1. gas-phase dissociative electron attachment e⁻ + V(NtBu)I3 → VI3⁻ + NtBu: PBE0-D3(BJ)//ωB97X-D3(BJ) (remark: not checked against measurements; the double hybrid and the other functionals disagree) thermochemical onset at 0 K 0.45 eV
2. cobalt disilicide [Fm-3m], randomly distributed C interstitials, 2.9 per 100 lattice sites, begun near sites of Co, with those atoms pushed between the sites instead: r2SCAN on PBEsol geometries approximate Co share of the projected DOS at the Fermi level 77 %, approximate Si share of the projected DOS at the Fermi level 21 %, approximate C share of the projected DOS at the Fermi level 2 %
3. amorphous In-Ga-Zn oxide (In:Ga:Zn = 3:1:1), O atom (of a hydroxyl; neighbours Ga at 1.92 Å (which has 6 O), Zn at 2.03 Å (5 O), In at 2.59 Å (6 O); H at 0.984 Å; 0.98 Å from the defect) at interstitial H (charge +1; as a hydroxyl; nearest metals Ga at 2.4 Å, Zn at 2.4 Å, Zn at 2.7 Å, In at 3.0 Å and In at 3.2 Å), 1 eV broadening, energy scale calibrated to ZnO's measured peak: LAK with a full core hole on r2SCAN geometries (remark: not checked against measurements; a learned potential made the glass) O K-edge XAS peak cross-section (1st of 2 peaks) 1.47 Mb, O K-edge absorption cross section at the 2nd of 2 peaks 0.87 Mb
4. iPrOH adsorbed on bare Cu(100), coverage 0.99 per nm², intact: r2SCAN+rVV10 Q_Bader(adsorbate), net 0.00 e, ΔWF on adsorption -1.06 eV
5. bare Ge(100), with buckled dimers (p(2×2)), surface Ge atom (bonded to 3 Ge, and to N of the adsorbate; 0.7 Å below the adsorbate-free surface's top heavy atom; one of 2 alike) beside the adsorbed product of the step N2H4 → NHNH2* + H* (N2H4 dissociates at a bond to H), coverage 0.78 per nm²: r2SCAN on r2SCAN+rVV10 geometries (remark: the product may have lower forms) atoms-in-molecules (AIM) charge on Ge in the ground state 0.44 e, Q_Bader of Ge (final state, incl. core-hole charge) 0.20 e, spread of the Ge 3d5/2 initial-state shifts across like atoms (highest minus lowest) 0.09 eV
6. OH-terminated α-cristobalite SiO2(101) with 4.9 single Si-OH groups per nm², band of the O-H stretch of weakly hydrogen-bonded OH bonded to Si (the lower in wavenumber of 2 such; one mode per cell) at the reacting site before the step O-SiMe3* + HfCl4 → O-HfCl3* + SiMe3Cl (earlier: SiMe3(NMe2) binds at O-H and loses NMe2 as HNMe2), 1.6 nm² supercell: r2SCAN+rVV10 (remark: such values missed their lab check in r2SCAN+rVV10; rough for a hydrogen-bonded group) fundamental frequency in the Morse oscillator model 3499 cm^-1
7. single Pt adatom on monolayer WS2 under 1.5% of biaxial tension: transition-state theory on HSE06//r2SCAN+rVV10 with r2SCAN+rVV10's prefactor (remark: the same calculation in r2SCAN+rVV10 missed its lab check on barriers) k_hop per path along the easiest direction (T = 25 °C) 3800 s⁻¹, k_hop per path along the easiest direction (T = 100 °C) 270000 s⁻¹, k_hop per path along the easiest direction (T = 250 °C) 3.4e+07 s⁻¹, k_hop per path along the easiest direction (T = 400 °C) 4.9e+08 s⁻¹
8. amorphous Ga-Zn oxide (Ga:Zn = 1:5), O atom (bonded to 4 Zn at 1.92 to 2.07 Å), defect-free, quenched sample 3: HSE06 on r2SCAN geometries (remark: such values missed their lab check; a learned potential made the glass) ¹⁷O quadrupole coupling C_Q (eQV_zz/h) 3.53 MHz
9. V_N + 2H defect close to the interface of Si3N4 on the polar faces of Al0.25Ga0.75N, 1.2 Å into the a-Si3N4 layer from interface 1 with the (0001) metal face of Al0.25Ga0.75N: HSE06 (remark: one site in one model; shallow levels aren't counted; the defect moves or rebonds away from this site) stable defect charge at E_F − E_V = 0, with E_V that of Al0.25Ga0.75N 3 e, stable charge state for the Fermi level at the Al0.25Ga0.75N conduction band minimum -1 e
10. CH2CH2OH on PF3/Mo(110) at a precoverage of 3.6 PF3/nm², 1.12 nm² surface supercell: RPBE//rev-vdW-DF2 (remark: the same calculation in rev-vdW-DF2 missed its lab check on clean surfaces) formation energy relative to CH4(g), H2O(g) and H2(g) 1.87 eV, change in adsorption energy relative to the clean surface (positive = weaker binding) -0.33 eV
11. (2×1) phase of H-covered Ge(001), reaction Ga(CH3)3(g) + H* → Ga(CH3)2* + CH4(g) (exchange with a surface group; the two bonds swap partners) at a surface Sn atom next to Ge, surface cell area 2.56 nm²: transition-state theory on r2SCAN+rVV10 (remark: not checked against measurements) log10 of the gas-surface reaction rate in s⁻¹ per free site at a reactant gas pressure of 1 Torr and 300 °C -2.3, log10 of the gas-surface reaction rate in s⁻¹ per free site at a reactant gas pressure of 1 Torr and 400 °C -1.9, log10 of the gas-surface reaction rate in s⁻¹ per free site at a reactant gas pressure of 1 Torr and 500 °C -1.6, log10 k (s⁻¹) for barrier crossing from the adsorbed state, 300 °C 5.7, log10 k (s⁻¹) for barrier crossing from the adsorbed state, 400 °C 6.7, log10 k (s⁻¹) for barrier crossing from the adsorbed state, 500 °C 7.4
12. isolated Ti adatom at the A-type step (square microfacet) of Hf(0001): transition-state theory on RPBE with PBEsol's prefactor (remark: the same calculation in r2SCAN+rVV10 missed its lab check on barriers; the slab's magnetism may be an artefact) step-edge diffusion hop rate per path along the lower side of the step at 25 °C 58000 s⁻¹, step-edge diffusion hop rate per path along the lower side of the step at 100 °C 2.3e+06 s⁻¹, step-edge diffusion hop rate per path along the lower side of the step at 250 °C 1.5e+08 s⁻¹, step-edge diffusion hop rate per path along the lower side of the step at 400 °C 1.5e+09 s⁻¹